With DFT (r2SCAN), we obtain for strontium ruthenium oxide (SrRu₂O₈) (R3̄, #148) an average second-order on-site IFC of Sr atoms of 74 N/m, an average second-order on-site IFC of Ru atoms of 908 N/m and an average second-order on-site IFC of O atoms of 232 N/m.
Calculations on scheelite-type CrYO₄ with r2SCAN+U yield an average second-order on-site IFC of Y atoms of 189 N/m, an average second-order on-site IFC of Cr atoms of 660 N/m and an average second-order on-site IFC of O atoms of 228 N/m.
Calculations on BeP2N4 (R-3) with DFT (r2SCAN) yield an average second-order on-site IFC of Be atoms of 225 N/m, an average second-order on-site IFC of P atoms of 785 N/m and an average second-order on-site IFC of N atoms of 479 N/m.
Calculations on magnesium scandium indium sulfide (MgScInS₄) (Imma, #74) with DFT (r2SCAN) yield an average second-order on-site IFC of Mg atoms of 83 N/m, an average second-order on-site IFC of Sc atoms of 134 N/m, an average second-order on-site IFC of In atoms of 151 N/m and an average second-order on-site IFC of S atoms of 121 N/m.
With r2SCAN+U, we obtain for MgMn2(PO4)2 (P-1) an average second-order on-site IFC of Mg atoms of 164 N/m, an average second-order on-site IFC of Mn atoms of 144 N/m, an average second-order on-site IFC of P atoms of 1007 N/m and an average second-order on-site IFC of O atoms of 336 N/m.
With DFT (r2SCAN), we obtain for LiTiO(PO4) (Pnma) an average second-order on-site IFC of Li atoms of 47 N/m, an average second-order on-site IFC of Ti atoms of 447 N/m, an average second-order on-site IFC of P atoms of 992 N/m and an average second-order on-site IFC of O atoms of 329 N/m.
With r2SCAN+rVV10, we obtain for Sr₄GeTe₅ (I4, #79) an average second-order on-site IFC of Sr atoms of 66 N/m, an average second-order on-site IFC of Ge atoms of 43 N/m and an average second-order on-site IFC of Te atoms of 67 N/m.
Calculations on Ba2Pd(PO4)2 (C2/m) with DFT (r2SCAN) yield an average second-order on-site IFC of Ba atoms of 101 N/m, an average second-order on-site IFC of Pd atoms of 337 N/m, an average second-order on-site IFC of P atoms of 985 N/m and an average second-order on-site IFC of O atoms of 324 N/m.
Calculations on cesium copper sulfide (CsCuS) (Cmcm, #63) with r2SCAN+rVV10 yield an average second-order on-site IFC of Cs atoms of 25 N/m, an average second-order on-site IFC of Cu atoms of 130 N/m and an average second-order on-site IFC of S atoms of 122 N/m.
With DFT (r2SCAN), we obtain for GeO₂ (I4̄m2, #119) an average second-order on-site IFC of Ge atoms of 614 N/m and an average second-order on-site IFC of O atoms of 315 N/m.
Calculations on BaI₂O₆ (C2/c, #15) with DFT (r2SCAN) yield an average second-order on-site IFC of Ba atoms of 88 N/m, an average second-order on-site IFC of I atoms of 634 N/m and an average second-order on-site IFC of O atoms of 215 N/m.
With DFT (r2SCAN), we obtain for barium mercury oxide (BaHgO₂) (R3̄m, #166) an average second-order on-site IFC of Ba atoms of 93 N/m, an average second-order on-site IFC of Hg atoms of 252 N/m and an average second-order on-site IFC of O atoms of 152 N/m.
With DFT (r2SCAN), we obtain for barium calcium copper fluoride (Ba₂CaCu₃F₁₄) (C2/c, #15) an average second-order on-site IFC of Ba atoms of 79 N/m, an average second-order on-site IFC of Ca atoms of 128 N/m, an average second-order on-site IFC of Cu atoms of 354 N/m and an average second-order on-site IFC of F atoms of 108 N/m.
With DFT (r2SCAN), we obtain for Sr2InAlO5 (Cmc21) an average second-order on-site IFC of Sr atoms of 131 N/m, an average second-order on-site IFC of In atoms of 271 N/m, an average second-order on-site IFC of Al atoms of 380 N/m and an average second-order on-site IFC of O atoms of 178 N/m.
Calculations on β-MoMgO₄ with DFT (r2SCAN) yield an average second-order on-site IFC of Mg atoms of 148 N/m, an average second-order on-site IFC of Mo atoms of 982 N/m and an average second-order on-site IFC of O atoms of 275 N/m.
Calculations on RbZn(HSeO3)2Cl (P2/c) with DFT (r2SCAN) yield an average second-order on-site IFC of Rb atoms of 34 N/m, an average second-order on-site IFC of Zn atoms of 138 N/m, an average second-order on-site IFC of H atoms of 218 N/m, an average second-order on-site IFC of Se atoms of 553 N/m, an average second-order on-site IFC of Cl atoms of 51 N/m and an average second-order on-site IFC of O atoms of 279 N/m.
Calculations on Cu4O(PO4)2 (Pnma) with DFT (r2SCAN) yield an average second-order on-site IFC of Cu atoms of 199 N/m, an average second-order on-site IFC of P atoms of 948 N/m and an average second-order on-site IFC of O atoms of 327 N/m.
With DFT (r2SCAN), we obtain for Lu₂O₄ (C2/m, #12) an average second-order on-site IFC of Lu atoms of 266 N/m and an average second-order on-site IFC of O atoms of 209 N/m.
Calculations on zinc indium tin phosphide (ZnIn₂SnP₄) (I4̄2m, #121) with DFT (r2SCAN) yield an average second-order on-site IFC of Zn atoms of 99 N/m, an average second-order on-site IFC of In atoms of 147 N/m, an average second-order on-site IFC of Sn atoms of 182 N/m and an average second-order on-site IFC of P atoms of 168 N/m.
With DFT (r2SCAN), we obtain for Pt₂SeS (P4̄m2, #115) an average second-order on-site IFC of Pt atoms of 231 N/m, an average second-order on-site IFC of Se atoms of 261 N/m and an average second-order on-site IFC of S atoms of 243 N/m.
Calculations on BaPdMoO6 (P312) with DFT (r2SCAN) yield an average second-order on-site IFC of Ba atoms of 77 N/m, an average second-order on-site IFC of Pd atoms of 566 N/m, an average second-order on-site IFC of Mo atoms of 476 N/m and an average second-order on-site IFC of O atoms of 206 N/m.
Calculations on silver chromium selenide (AgCrSe₂) (R3m, #160) with DFT (r2SCAN) yield an average second-order on-site IFC of Ag atoms of 42 N/m, an average second-order on-site IFC of Cr atoms of 159 N/m and an average second-order on-site IFC of Se atoms of 126 N/m.
Calculations on AlSr₂BaO₄F (I4/mcm, #140) with DFT (r2SCAN) yield an average second-order on-site IFC of Ba atoms of 104 N/m, an average second-order on-site IFC of Sr atoms of 134 N/m, an average second-order on-site IFC of Al atoms of 441 N/m, an average second-order on-site IFC of O atoms of 171 N/m and an average second-order on-site IFC of F atoms of 75 N/m.
Calculations on Dy(HCO2)3 (R3m) with DFT (r2SCAN) yield an average second-order on-site IFC of Dy atoms of 202 N/m, an average second-order on-site IFC of H atoms of 228 N/m, an average second-order on-site IFC of C atoms of 941 N/m and an average second-order on-site IFC of O atoms of 430 N/m.